First-principles data

formula & case & theory & remark & (-/+) CTL below the CBM [eV] \\
\hline
N on O's site in amorphous InGaZnO4 & at an O site originally bonded to Zn at 1.96 Å, In at 2.03 Å, In at 2.08 Å & HSE & a learned potential made the glass; not checked against measurements, and a related check on crystals missed; the RPA puts such levels lower in energy; one site in one model & 0.79 \\